Simulation summary

diamond-cubic Ge, As-vacancy complex (As_{Ge}–V_{Ge}), at the measured lattice, charge -2, spin 1/2, about Cs symmetry, nucleus: Ge with 4 Ge at 2.46 to 2.51 Å, 4.45 Å from the atom with the most spin, mean of 2 alike; HSE06 hybrid DFT (remark: probably depends on the cell's size; sensitive to the k-mesh; the isotropic part lacks core polarization); isotropic ⁷³Ge hyperfine coupling a -6.58 MHz; axial ⁷³Ge hyperfine coupling b (A∥ = a + 2b) -0.83 MHz
quartz-type GeO₂, N-Y pair (N_{O}–Y_{Ge}), charge +1, spin 1/2, about C1 symmetry, nucleus: Ge with 4 O at 1.70 to 1.84 Å, 2.73 Å from the atom with the most spin; PBEsol on HSE06 geometries (remark: a lower, rearranged state exists; the isotropic part lacks core polarization); isotropic ⁷³Ge hyperfine coupling a 5.83 MHz; axial ⁷³Ge hyperfine coupling b (A∥ = a + 2b) -0.30 MHz
zinc blende SiGe (F4̄3m), interstitial vanadium, an ordered alloy, charge +2, spin 3/2, about Td symmetry, nucleus: Ge with 4 Si at 2.40 to 2.46 Å and 1 V at 2.82 Å, 2.82 Å from the atom with the most spin, mean of 6 alike; HSE06 hybrid DFT (remark: the isotropic part lacks core polarization); isotropic ⁷³Ge hyperfine coupling a -0.18 MHz; axial ⁷³Ge hyperfine coupling b (A∥ = a + 2b) -1.26 MHz